Li2AcBS4 [I-42m], (100)-oriented surface, 6.3-Å-thick slab
functional: HSE
EA: 3.70 eV